Task: estimate the an optimally tuned hybrid (PBE-based, with a spin-orbit correction) result for ordered PdI1.5Br0.5 in P21.
Answer: calculated lowest direct band gap minus fundamental band gap from the optimally tuned hybrid 0.23 eV

Q: What does an optimally tuned hybrid (PBE-based, with a spin-orbit correction) give for ZnAl2SnN4 in P-42m?
A: The calculated lowest direct band gap minus fundamental band gap from the optimally tuned hybrid is 0.00 eV.

Task: estimate the an optimally tuned hybrid (PBE-based, with a spin-orbit correction) result for tungsten(IV) selenide in P63mc.
Answer: calculated lowest direct band gap minus fundamental band gap from the optimally tuned hybrid 0.28 eV

Q: What does an optimally tuned hybrid (PBE-based, with a spin-orbit correction) give for HfSnO4 (hafnium tin oxide) in Cmmm?
A: The calculated lowest direct band gap minus fundamental band gap from the optimally tuned hybrid is 0.00 eV.

Q: What does an optimally tuned hybrid (PBE-based) give for 2H-SiC in P63mc?
A: The calculated lowest direct band gap minus fundamental band gap from the optimally tuned hybrid is 1.89 eV, the tuned short-range Fock exchange fraction α is 25.0 % and the ⟨r²⟩ − ⟨r⟩² of the Wannier function used for tuning is 1.99 Å².

Task: estimate the an optimally tuned hybrid (PBE-based, with a spin-orbit correction) result for wurtzite-stannite Cu2CdSiS4.
Answer: calculated lowest direct band gap minus fundamental band gap from the optimally tuned hybrid 0.00 eV

Task: estimate the an optimally tuned hybrid (PBE-based, with a spin-orbit correction) result for Li2Nb4O11 in R3c.
Answer: calculated lowest direct band gap minus fundamental band gap from the optimally tuned hybrid 0.26 eV

Task: estimate the an optimally tuned hybrid (PBE-based) result for AlC2P in I-42d.
Answer: calculated lowest direct band gap minus fundamental band gap from the optimally tuned hybrid 0.00 eV, tuned short-range Fock exchange fraction α 23.9 % and ⟨r²⟩ − ⟨r⟩² of the Wannier function used for tuning 1.36 Å²

Task: estimate the an optimally tuned hybrid (PBE-based, with a spin-orbit correction) result for K2Hf3O6(O2) in P21/m.
Answer: calculated lowest direct band gap minus fundamental band gap from the optimally tuned hybrid 0.00 eV

Task: estimate the an optimally tuned hybrid (PBE-based, with a spin-orbit correction) result for LaGaN2 (lanthanum gallium nitride) in P212121.
Answer: calculated lowest direct band gap minus fundamental band gap from the optimally tuned hybrid 0.04 eV

Task: estimate the an optimally tuned hybrid (PBE-based, with a spin-orbit correction) result for La2Ga3AlN6 in P1.
Answer: calculated lowest direct band gap minus fundamental band gap from the optimally tuned hybrid 0.31 eV

Task: estimate the an optimally tuned hybrid (PBE-based, with a spin-orbit correction) result for CsCuTeS3 in P213.
Answer: calculated lowest direct band gap minus fundamental band gap from the optimally tuned hybrid 0.04 eV